DFT results

At the PBEsol level, VP2O7 (space group No. 14) (ε_biax = -1.6% in the (001) plane) shows a first-shell O bond distance (max.) of 1.605 angstrom and an out-of-plane strain normal to (001) of 0.281 %.
According to rev-vdW-DF2, Pb6SiC3 (space group No. 160) has a formation energy from the elements of 0.70 eV atom⁻¹.
According to PBEsol, AlIn3P2Sb2 (space group No. 160) has a cell parameter a of 4.303 angstrom, a lattice parameter c of 42.60 angstrom, a density of 4.935 g/cm3, an average nearest-neighbor distance of 2.610 angstrom, a shortest Sb nearest-neighbour distance of 2.668 angstrom and a first-shell Sb bond distance (max.) of 2.784 angstrom.
At the PW91 level, CaLu2ZrCu4 (space group R-3m) (-0.75% uniaxial strain along [0001]) shows a density of states within about 0.2 eV of the Fermi energy of 0.764 states/eV per atom.
According to HSE06@PBE, cubic perovskite HgCsF3 (space group No. 221) (ε_biax = -1.2% in the (001) plane) has a computed VBM–CBM gap of 2.50 eV.
According to PBE+U, Mn9ZrO15 (space group No. 8) has a maximum site-projected spin moment of 4.640 Bohr magnetons.
According to HSE06@PBE, ordered Si0.5Ge0.5 (space group No. 166) has a computed E_g^dir of 1.520 eV.
At the PBEsol level, CsBr (space group Pm-3m) (on the lattice of TlBr) shows a computed VBM–CBM gap of 4.40 eV. Experiment gives unstrained CsBr (CsCl type, Pm-3m) a band gap of 7.3 eV (mostly low-temperature values).